Computed values

1. gas-phase reaction HF + SiCl(OSiH3)3 → HCl + SiF(OSiH3)3, second reactant: a molecular model of a chloride; surface modeled: silica: r2SCAN-D4//ωB97X-D3(BJ) (remark: not checked against measurements) Δ‡H at 298 K (singlet PES, referenced to separated reactants) 94.7 kJ/mol
2. the gas-phase reaction HfCl3(NMe2) → HfHCl3 + MeN=CH2: CCSD(T)//PBE0-D3(BJ) (remark: not checked against measurements; the saddle lies below the separated products) enthalpy of activation at 298 K (one step) 189.7 kJ/mol
3. protolytic elimination of CH3CHCH2 from Pt(CH2CHCH2)2 + N2H4 to form Pt(CH2CHCH2)(NH2NH) in the gas phase: PW6B95-D3(BJ)//ωB97X-D3(BJ) (remark: the same calculation in ωB97M-V missed its lab check on activation energies) Δ‡H at 298 K (singlet PES, referenced to separated reactants) 64.0 kJ/mol
4. gas-phase reaction LaEt3 + NH3 → LaEt2(NH2) + C2H6: PBE0-D3(BJ) (remark: not checked against measurements; the reactants first form a complex; the barrier from the reactants' complex may be much higher) ΔH‡ (298 K), one step, relative to separated reactants -31.2 kJ/mol, activation entropy ΔS‡ at 298 K and 1 bar, elementary step, referenced to the isolated reactants -133 J/(mol K)
5. gas-phase reaction BiH2(NEt2) → BiH3 + EtN=CHMe: ωB97M-V//PBE0-D3(BJ) (remark: not checked against measurements) enthalpy of activation at 298 K (one step) 244.4 kJ/mol, single-step barrier height in Gibbs free energy at 298 K and 1 bar 245 kJ/mol, single-step barrier height in Gibbs free energy at 500 K and 1 bar 244 kJ/mol, single-step barrier height in Gibbs free energy at 700 K and 1 bar 243 kJ/mol
6. gas-phase reaction In(NEt2)3 → In(NHEt)(NEt2)2 + C2H4: PBE0-D3(BJ) (remark: not checked against measurements) enthalpy of activation at 298 K (one step) 243.6 kJ/mol, one-step entropy change on activation at 298 K and 1 bar 5 J/(mol K)
7. gas-phase reaction Nb(NtBu)(NMe2)3 → Nb(NtBu)H(NMe2)2 + MeN=CH2: ωB97M-V//PBE0-D3(BJ) (remark: not checked against measurements; the saddle lies below the separated products) enthalpy of activation at 298 K (one step) 175.3 kJ/mol, single-step barrier height in Gibbs free energy at 298 K and 1 bar 177 kJ/mol, single-step barrier height in Gibbs free energy at 500 K and 1 bar 176 kJ/mol, single-step barrier height in Gibbs free energy at 700 K and 1 bar 176 kJ/mol
8. gas-phase reaction TaHI4 → TaI3 + HI: CCSD(T)//ωB97M-V (remark: not checked against measurements; the saddle lies below the separated products; the products need a change of spin) enthalpy of activation at 298 K (one step) 224.3 kJ/mol
9. gas-phase reaction Si(CH3)3(N(CH3)2) + HOSiH2OSiH2OH → Si(CH3)3(OSiH2OSiH2OH) + HN(CH3)2, second reactant: a molecular model of a pair of neighbouring silanols; surface modeled: silica: PBE0-D3(BJ)//ωB97X-D3(BJ) (remark: not checked against measurements; a proton relay through the neighboring OH wasn't searched, and can be far lower; part of the path wasn't followed, so the barrier may be higher) Δ‡H at 298 K (singlet PES, referenced to separated reactants) 19.8 kJ/mol
10. gas-phase reaction cyclo[CH2CH2CH2CH2CH2CH2CHCH] → cyclo[CH2CH2CH2CH2CHCHCHCH] + H2: r2SCAN-D4//PBE0-D3(BJ) (remark: the same calculation in ωB97M-V missed its lab check on main-group barriers) activation enthalpy at 298 K (one step) 237.0 kJ/mol
11. gas-phase protolysis Rh(acac)3 + HCl → Rh(acac)2Cl + Hacac, Hacac: acetylacetone (enol), acac: acetylacetonate: r2SCAN-D4//ωB97X-D3(BJ) (remark: the same calculation in ωB97M-V missed its lab check on activation energies; the saddle lies below the separated products) Δ‡H at 298 K (singlet PES, referenced to separated reactants) 87.0 kJ/mol
12. gas-phase reaction Al(CH3O)I2 → AlHI2 + HCHO: RPBE//PBE0-D3(BJ) (remark: the same calculation in ωB97M-V missed its lab check on main-group barriers; the saddle lies below the separated products) activation enthalpy at 298 K (one step) 167.2 kJ/mol